Computed values

ωB97M-V/C-PCM//B3LYP-D4 gives the aqueous oxidation of the Si-Si bond of SiH(OSiH3)2-SiH3 (a cluster model of silicon's native oxide) by H2O2 with F⁻ (nonconcerted oxidation, 3 additional explicit H₂O, 1 M preformed etchant complex) (remark: this method missed its lab check; the change with temperature is unreliable) a log10 of the Eyring rate per bond in s⁻¹ (80 °C, 1 mol/L of preassociated etchant) of 0.9.
RPBE//rev-vdW-DF2 predicts that the reaction Ni(Me-amd)* → Ni* + Me-amd* on Si-terminated NiSi2(111) precovered with 15.6 Ni per nm² (1.15 nm² cell, Me-amd: N,N'-dimethylacetamidinate) (remark: this method puts whole depositions too far uphill) has a reaction energy (each species adsorbed separately) of 0.21 eV.